Simulation summary

With r2SCAN0, we obtain for Bi2TiO5 (Cmc21) a calculated band gap of 4.97 eV. With r2SCAN, we obtain for the (210) surface plane of Fe$_{11}$Os$_{5}$ (P4/mmm) a surface energy of 2.97 J m-2.